Computed values

Compound  Symmetry  System  Theory  Result
Ba$_{3}$Pt$_{7}$B$_{2}$  C2/m, no. 12  substitutional carbon on the boron site (C$_{B}$), 1 in 6  HSE12  density of states within about 0.4 eV of the Fermi level 0.218 states/eV per atom
Ca$_{2}$Ir$_{4}$InGe$_{3}$  C222, no. 21  substitutional copper on the germanium site (Cu$_{Ge}$) (5-fold site), 1 in 9  r2SCAN+SOC  density of states within about 0.4 eV of the Fermi level 0.409 states/eV per atom
Mo5B3  Fmmm  Ga substituting for B (10-fold site), 1 in 12  r2SCAN+SOC  density of states within about 0.4 eV of the Fermi level 0.504 states/eV per atom
ZrPtIn$_{5}$  P4/mmm, no. 123  substitutional lead on the indium site (Pb$_{In}$) (11-fold site), 1 in 20  rMS-RPBEl  density of states within about 0.4 eV of the Fermi level 0.453 states/eV per atom
Ca$_{3}$AuIn$_{3}$Ge$_{2}$  P31m, no. 157  neutral missing indium atom (v$_{In}$), 27-atom cell  r2SCAN  density of states within about 0.4 eV of the Fermi level 0.264 states/eV per atom
In$_{4}$Ga$_{4}$N$_{7}$As  Pm, no. 6  -  WC+SOC  density of states within about 0.4 eV of the Fermi level 0.063 states/eV per atom
In$_{4}$NAs$_{2}$Sb  R3m, no. 160  neutral nitrogen-on-arsenic antisite (N$_{As}$) (site 1 of 2), 32-atom cell  BEEF-vdW  density of states within about 0.4 eV of the Fermi level 0.159 states/eV per atom
CoNi$_{2}$Au$_{6}$Ga$_{6}$  R3, no. 146  -  r2SCAN  density of states within about 0.4 eV of the Fermi level 0.466 states/eV per atom; energy of mixing from CoAu2Ga2 and NiAu2Ga2 in the P3m1 structure 13.21 meV/atom
YCu$_{2}$Sb$_{2}$S$_{2}$O$_{4}$  I4/mmm, no. 139  neutral missing antimony atom (v$_{Sb}$), 44-atom cell  LDA  density of states within about 0.4 eV of the Fermi level 0.371 states/eV per atom
NbSn$_{4}$S$_{6}$Se$_{4}$  P3m1, no. 156  substitutional phosphorus on the selenium site (P$_{Se}$) (site 3 of 4), 1 in 12  HISS  density of states within about 0.4 eV of the Fermi level 0.191 states/eV per atom
BaMg$_{2}$Au$_{4}$Zn  R$\bar{3}$m, no. 166  substitutional aluminum on the magnesium site (Al$_{Mg}$), 12.5% Al  PBEsol  density of states within about 0.4 eV of the Fermi level 0.382 states/eV per atom
SrRh$_{6}$As$_{4}$  P$\bar{6}$m2, no. 187  substitutional antimony on the arsenic site (Sb$_{As}$) (9-fold site), 1 in 12  HSE06  density of states within about 0.4 eV of the Fermi level 0.358 states/eV per atom